DFT results

1. ZnCd3O4 [Pmn21]: r²SCAN bulk modulus B 116 GPa
2. V4Li3B10F2 [R-3m]: PBEsol bulk modulus B 169 GPa
3. HgAg2SiSeS3 [Cm]: r²SCAN bulk modulus B 54 GPa
4. CuTiGe [I4/mmm]: r²SCAN bulk modulus B 146 GPa
5. MgLiOF [P-6m2]: r²SCAN bulk modulus B 101 GPa
6. Ba2MgPt2Cu [P-4m2]: PBEsol bulk modulus B 44 GPa
7. FeIrAl2 [I4/mmm]: r²SCAN bulk modulus B 187 GPa
8. NbSn22GdO48 [Cmm2]: r²SCAN bulk modulus B 203 GPa
9. Ag2(BF4)F2 [Pmc21]: r²SCAN bulk modulus B 45 GPa
10. TaTi3FeO10 [Fdd2]: r2SCAN+U bulk modulus B 194 GPa
11. AlFeMn2C [P4/mmm]: r²SCAN bulk modulus B 136 GPa
12. Cd3AsCl3 [Pnma]: r2SCAN+rVV10 bulk modulus B 36 GPa